Crystal & System & Method & Remark & Mean optical permittivity \\
\hline
P42/nmc-phase ZrO2 whose cation sites are 12.5% Sc and whose O sites are 3.12% vacant, the vacancies compensating the dopant & ε_xx = ε_yy = 0% referred to the polar phase's (111) plane, this phase's own lowest-energy orientation, one SQS realization, Zr28Sc4O62 & DFT (PBEsol) & not checked against measurements & 5.48 \\
Hf0.5Zr0.5O2:(La,P) in the polar Pca2₁ phase, on 3.12% and 3.12% of cation sites respectively & 0 GPa, Hf15Zr15LaPO64 quasirandom supercell, single configuration & DFT (PBEsol) & not checked against measurements & 5.24 \\
tetragonal (P42/nmc) HfO2 with S on 6.25% of the anion sites & stress-free, Hf32O60S4 cell & r2SCAN meta-GGA & not checked against measurements; the tetragonal cell is distorted, and is tetragonal only on average & 4.97 \\
tetragonal (P42/nmc) ZrO2 with Sn on 6.25% of the cation sites & clamped to the polar phase's (001) plane at 0% biaxial strain, in its own lowest orientation, one quasi-random Zr30Sn2O64 cell & r2SCAN meta-GGA & not checked against measurements & 5.00 \\
monoclinic HfO2, space group P21/c, with Mg on 3.12% and Mo on 3.12% of cation sites & 0 GPa, Hf30MgMoO64 quasirandom supercell, single configuration & HSE06 hybrid DFT & not checked against measurements & 4.33 \\
HfO2:(Sc,V) in the polar Pca2₁ phase, on 3.12% and 3.12% of cation sites respectively & 0 GPa, Hf30ScVO64 quasirandom supercell, single configuration & r²SCAN+rVV10 & not checked against measurements & 4.86 \\
polar orthorhombic (Pca21) ZrO2 with Sc on 12.5% of the cation sites and W on 6.25% of the cation sites & stress-free, one quasi-random Zr26Sc4W2O64 cell & r²SCAN+rVV10 & not checked against measurements & 5.13 \\
tetragonal (P42/nmc) ZrO2 with Ge on 6.25% of the cation sites and Ce on 6.25% of the cation sites & stress-free, one quasi-random Zr28Ge2Ce2O64 cell & HSE06 hybrid DFT & not checked against measurements & 4.78 \\
monoclinic Hf0.5Zr0.5O2, space group P21/c, with Ba on 6.25% and Nb on 12.5% of cation sites & 0 GPa, Hf13Zr13Nb4Ba2O64 quasirandom supercell, single configuration & HSE06 hybrid DFT & not checked against measurements; the monoclinic phase is strongly distorted & 4.47 \\
terbium-doped Hf0.5Zr0.5O2, monoclinic P21/c polymorph, 6.25% cation-site substitution, 1.56% of O sites vacant as compensation & 0 GPa, Hf15Zr15Tb2O63 quasirandom supercell, single configuration & HSE06 hybrid DFT & not checked against measurements & 4.32 \\
P42/nmc-phase HfO2 whose cation sites are 6.25% Tm and whose O sites are 1.56% vacant, the vacancies compensating the dopant & 0 GPa, Hf30Tm2O63 quasirandom supercell, single configuration & DFT-LDA & not checked against measurements & 5.17 \\
scandium-doped Hf0.75Zr0.25O2, monoclinic P21/c polymorph, 12.5% cation-site substitution, 3.12% of O sites vacant as compensation & 0 GPa, Hf21Zr7Sc4O62 quasirandom supercell, single configuration & r2SCAN meta-GGA & not checked against measurements & 4.54 \\
tetragonal (P42/nmc) Hf0.5Zr0.5O2 co-doped with 3.12 at.% Ba and 6.25 at.% Ta (cation basis) & 0 GPa, Zr15Hf14Ta2BaO64 quasirandom supercell, single configuration & r²SCAN+rVV10 & not checked against measurements; the tetragonal cell is distorted, and is tetragonal only on average & 4.90 \\
Hf0.5Zr0.5O2 (polar orthorhombic Pca2₁) doped with Tb on 18.8% of the cation sublattice and charge-balanced by vacancies on 4.69% of O sites & 0 GPa, Hf13Zr13Tb6O61 quasirandom supercell, single configuration & r²SCAN+rVV10 & not checked against measurements; the polar phase is strongly distorted; a more distorted form of the stress-free polar phase is lower & 4.69 \\
P42/nmc-phase ZrO2 whose cation sites are 18.8% Ho and whose O sites are 4.69% vacant, the vacancies compensating the dopant & 0 GPa, Zr26Ho6O61 quasirandom supercell, single configuration & r²SCAN+rVV10 & not checked against measurements; nearer to cubic than to tetragonal & 4.89 \\
monoclinic (P21/c) Hf0.5Zr0.5O2 with Al on 3.12% of the cation sites and H on 1.56% of the anion sites & stress-free, one quasi-random Zr16Hf15AlO63H cell & DFT (PBEsol) & not checked against measurements & 5.09 \\
HfO2:(Ba,Nb) in the polar Pca2₁ phase, on 6.25% and 12.5% of cation sites respectively & 0 GPa, Hf26Nb4Ba2O64 quasirandom supercell, single configuration & DFT-LDA & not checked against measurements & 5.45 \\
monoclinic ZrO2, space group P21/c, with Mg on 6.25% and Nb on 12.5% of cation sites & 0 GPa, Zr26Nb4Mg2O64 quasirandom supercell, single configuration & HSE06 hybrid DFT & not checked against measurements & 4.58 \\
P42/nmc La:HfO2 (6.25% La on the cation sublattice, 1.56% compensating V_O on the O sublattice, dopants filling adjacent (010) cation planes in sequence, indexed in the polar-phase cell) & Hf30La2O63 supercell, cell shape and volume relaxed to zero stress & HSE06 hybrid DFT & not checked against measurements; the tetragonal cell is distorted, and is tetragonal only on average & 4.41 \\
tetragonal (P42/nmc) HfO2 co-doped with 6.25 at.% Ba and 12.5 at.% Ta (cation basis) & 0 GPa, Hf26Ta4Ba2O64 quasirandom supercell, single configuration & HSE06 hybrid DFT & not checked against measurements; the tetragonal cell is distorted, and is tetragonal only on average & 4.47 \\
P42/nmc-phase ZrO2 whose cation sites are 6.25% Ho and whose O sites are 1.56% vacant, the vacancies compensating the dopant & 0 GPa, Zr30Ho2O63 quasirandom supercell, single configuration & r²SCAN+rVV10 & not checked against measurements & 5.05 \\
P42/nmc-phase HfO2 with 12.5% La and 6.25% Si cation substitution, compensated by vacancies on 3.12% of the O sites & 0 GPa, Hf26La4Si2O62 quasirandom supercell, single configuration & DFT (PBEsol) & not checked against measurements; the tetragonal cell is distorted, and is tetragonal only on average & 4.93 \\
P42/nmc-phase HfO2 whose cation sites are 12.5% Y and whose O sites are 3.12% vacant, the vacancies compensating the dopant & ε_xx = ε_yy = -2% referred to the polar phase's (001) plane, this phase's own lowest-energy orientation, one SQS realization, Hf28Y4O62 & DFT-LDA & not checked against measurements; the tetragonal cell is distorted, and is tetragonal only on average & 5.06 \\
monoclinic HfO2, space group P21/c, with La on 6.25% and V on 6.25% of cation sites & 0 GPa, Hf28La2V2O64 quasirandom supercell, single configuration & HSE06 hybrid DFT & not checked against measurements & 4.37 \\
monoclinic HfO2, space group P21/c, with Ca on 3.12% and W on 3.12% of cation sites & 0 GPa, Hf30CaWO64 quasirandom supercell, single configuration & HSE06 hybrid DFT & not checked against measurements & 4.30 \\
tetragonal (P42/nmc) ZrO2:N,Cl with anion-site concentrations of 3.12% N and 3.12% Cl & Zr32O60N2Cl2 supercell, cell shape and volume relaxed to zero stress & r2SCAN meta-GGA & not checked against measurements; the tetragonal cell is distorted, and is tetragonal only on average & 5.15 \\
HfO2:(Al,P) in the polar Pca2₁ phase, on 3.12% and 3.12% of cation sites respectively & 0 GPa, Hf30AlPO64 quasirandom supercell, single configuration & DFT-LDA & not checked against measurements; a more distorted form of the stress-free polar phase is lower & 5.05 \\
Hf0.25Zr0.75O2:Ti (6.25 cat%) in the monoclinic P21/c phase & 0 GPa, Zr23Hf7Ti2O64 quasirandom supercell, single configuration & r2SCAN meta-GGA & not checked against measurements & 4.89 \\
monoclinic Hf0.5Zr0.5O2, space group P21/c, with Sr on 6.25% and W on 6.25% of cation sites & 0 GPa, Hf14Zr14Sr2W2O64 quasirandom supercell, single configuration & r²SCAN+rVV10 & not checked against measurements & 4.83 \\
P21/c HfO2 co-doped with 3.12% La and 3.12% Y on the cation sublattice, charge-compensated by vacancies on 1.56% of O sites & 0 GPa, Hf30LaYO63 quasirandom supercell, single configuration & DFT-LDA & not checked against measurements & 4.95 \\
polar orthorhombic (Pca21) Hf0.5Zr0.5O2 with S on 1.56% of the anion sites & stress-free, one quasi-random Hf16Zr16O63S cell & DFT-LDA & not checked against measurements & 5.45 \\
europium-doped Hf0.5Zr0.5O2, monoclinic P21/c polymorph, 12.5% cation-site substitution, 3.12% of O sites vacant as compensation & 0 GPa, Hf14Zr14Eu4O62 quasirandom supercell, single configuration & HSE06 hybrid DFT & not checked against measurements & 4.29 \\